Computed values

compound	system	method	remark	log₁₀ of the net reaction rate per surface site (s⁻¹) at 250 °C, side reactions ignored	log₁₀ of the net reaction rate per surface site (s⁻¹) at 400 °C, side reactions ignored	log₁₀ of the net reaction rate per surface site (s⁻¹) at 550 °C, side reactions ignored
(1̄11) facet of monoclinic HfO₂ bearing 2.3 terminal and 2.3 bridging hydroxyl (OH) groups per square nanometer	reaction O-H* + MoO2Cl2 → O-MoO2Cl* + HCl at a full inhibitor layer of (dimethylamino)trimethylsilane (bound by SiMe3(NMe2) + H* → SiC3H9* + C2H7N; 3.1 per nm²), less one molecule per cell,, in-plane cell area 1.31 nm², pressure of the gas 10 Pa	transition-state theory on ωB97M-V//r2SCAN+rVV10	not checked against measurements; a lower path may exist; from a constrained structure, not a true saddle; the reference layer relaxed to a lower form; the top may be a constrained point on the way into the layer; with estimated vibrations	-5.0	-1.1	0.2